Crystal; Space group; System; Theory; Remark; Result
In2Pd; I4/mcm; neutral N_i center, 24-atom cell; optB88-vdW; -; DOS near E_F (about ±0.4 eV) 0.393 states/eV per atom
Ba2NiP; R3m; Sr substituting for Ba (site 2 of 2), 1 in 14; vdW-DF-cx; -; DOS near E_F (about ±0.4 eV) 0.605 states/eV per atom
Ge7C; Pm; Ga_Ge center (site 3 of 7), 1 in 28; DFT (PBEsol); -; DOS near E_F (about ±0.4 eV) 0.142 states/eV per atom
Ni4Co7Ru; P3m1; -; OFR2; -; "DOS near E_F (about ±0.4 eV) 1.021 states/eV per atom; near-E_F spin polarization -50.90 %; maximum spin magnetic moment on a single atom 1.777 Bohr magnetons"
MgSr5Ba3; Imm2; -; DFT (PBEsol); -; "DOS near E_F (about ±0.4 eV) 1.250 states/eV per atom; energy of mixing ΔE_mix (reference states: Ba8Mg and Sr8Mg, both in space group I4/mmm) 4.682 meV per atom"
AuSrSi; P-3m1; Ca_Sr center, 1 in 18; DFT (PBEsol); -; DOS near E_F (about ±0.4 eV) 0.626 states/eV per atom
Sn6GaIn8; R-3; Cd_In center (13-fold site), 1 in 16; DFT (LDA); -; DOS near E_F (about ±0.4 eV) 0.475 states/eV per atom
La8As3PSe4; R-3m; Br_Se center (site 1 of 2), 1 in 8; DFT (LDA); -; DOS near E_F (about ±0.4 eV) 0.403 states/eV per atom
Sn5Te6; C2/m; Se_Te center (site 1 of 3), 1 in 18; rVV10; -; DOS near E_F (about ±0.4 eV) 0.522 states/eV per atom
manganese ditelluride; Cmcm; Nb_Mn center, 1 in 8; optB88-vdW; -; "DOS near E_F (about ±0.4 eV) 0.417 states/eV per atom; near-E_F spin polarization -9.81 %; net spin magnetisation per cell 2.521 Bohr magnetons; maximum spin magnetic moment on a single atom 3.196 Bohr magnetons"
PtRu3; P63/mmc; -; DFT (PBEsol); -; DOS near E_F (about ±0.4 eV) 1.092 states/eV per atom
SnPd4Mn2Sb; R-3m; Cd_Sb center, 1 in 4; r2SCAN+rVV10; -; "DOS near E_F (about ±0.4 eV) 0.383 states/eV per atom; near-E_F spin polarization -10.74 %; net spin magnetisation per cell 35.27 Bohr magnetons; maximum spin magnetic moment on a single atom 4.284 Bohr magnetons"
ZnPtBa; P63/mmc; Al_Zn center, 25% Al; DFT (LDA); -; DOS near E_F (about ±0.4 eV) 0.530 states/eV per atom
V2NbB6; R-3m; -; DFT (LDA); -; DOS near E_F (about ±0.4 eV) 0.452 states/eV per atom
Pd9VHf2; P4/mmm; -; DFT (r2SCAN); -; "DOS near E_F (about ±0.4 eV) 0.292 states/eV per atom; near-E_F spin polarization 53.45 %; maximum spin magnetic moment on a single atom 1.958 Bohr magnetons"
Sn2FeBa3O9; P-3m1; neutral O_i center, 30-atom cell; hybrid DFT (HSE06); doubtful: the cells may differ in a second way, such as a distortion that only some of them made, so their differences needn't come from the stated change; "DOS near E_F (about ±0.4 eV) 0.004 states/eV per atom; maximum spin magnetic moment on a single atom 3.492 Bohr magnetons"